Computed values

Formula  Symmetry  Case  measured  Functional  Remark  E_f [eV atom⁻¹]
Cu5AgO2  Cm, monoclinic  -  -  PBEsol  -  -0.2
Hf5S7Se3  Cm, monoclinic  atomically thin sheet, 1-layer slab  -  PET-OMat-S (machine-learned potential)  doubtful: it includes the strain energy of another functional's geometry  -1.5
Ti2MoSb  P4/mmm, tetragonal  -  -  PET-OMat-S (machine-learned potential)  -  -0.3
YSc3Al4  Im-3m  -  -  LDA  doubtful: it includes the strain energy of another functional's geometry  -0.4
bismuthinite (Bi2S3)  -  -  formation enthalpy = -143.1 kJ/mol (orthorhombic, 298 K)  TPSS  doubtful: it includes the strain energy of another functional's geometry  -0.4
Y3Sc2  R-3m  -  -  rMS-RPBEl  doubtful: it includes the strain energy of another functional's geometry  0.1
SnGe3CSi7  Cm, monoclinic  -  -  PET-OMat-S (machine-learned potential)  -  0.2
MgY4In3  I4/mmm, tetragonal  -  -  PBEsol  -  -0.5
La3AuAg3  Imm2, orthorhombic  -  -  optPBE-vdW  doubtful: it includes the strain energy of another functional's geometry  -0.4
UCuGe  P-6m2  -  -  optPBE-vdW  doubtful: it includes the strain energy of another functional's geometry  -0.1
Li2CaGe  Fm-3m, cubic  -  -  PBEsol  -  -0.4
Hf6MnVN2  Amm2, orthorhombic  -  -  r2SCAN+rVV10  -  -0.8
HfCoSi3  Cmmm  -  -  SevenNet-l3i5 (machine-learned potential)  -  -0.6
K2TeIBr3  Fmm2, orthorhombic  -  -  PBEsol  -  -1.2
Mg2In7  P-31m, trigonal  -  -  r²SCAN  -  0.0
Zr2VCo3  R-3m, rhombohedral  -  -  optB88-vdW  -  -0.4
Nb3Au  Pm-3n, cubic  -  -  optB88-vdW  doubtful: it includes the strain energy of another functional's geometry  -0.1
Heusler ScCu2Al  -  -  -  PBEsol  -  -0.4
Ba2SrAg12  Fmmm, orthorhombic  -  -  PBEsol  -  -0.1
Ru9Ir  P-6m2  -  -  LDA  doubtful: it includes the strain energy of another functional's geometry  0.0
Fr2NiH2F2  Fmmm, orthorhombic  -  -  HSE06  -  -1.3
LaY3Ag2  P4/mmm, tetragonal  -  -  r²SCAN  -  -0.2
C14 Mg2Lu  P6_3/mmc, hexagonal  -  -  r²SCAN  -  -0.1
Ca2RhZn3  P6_3/mmc, hexagonal  -  -  r2SCAN+SOC  doubtful: it includes the strain energy of another functional's geometry  -0.4